Simulation summary

DFT-r2SCAN run on reduced-density amorphous InGaZnO4 (ρ = 4.75 g cm⁻³), In atom (bonded to 5 O; 3.69 Å from the defect) at interstitial H (charge +1; as a hydroxyl; nearest metals Ga at 2.4 Å, Ga at 2.6 Å, Zn at 2.7 Å, Zn at 2.9 Å and In at 3.2 Å) (remark: not checked against measurements; a learned potential made the glass; without the cell's charged background, about 0.2 eV higher per unit of positive charge; with the core hole its sign may differ) finished: ΔEB(In 1s, initial state) with respect to the pristine-film In average = 0.25 eV, initial-state In 1s core-level shift (CLS) from the same atom's binding energy in the pristine structure = 0.14 eV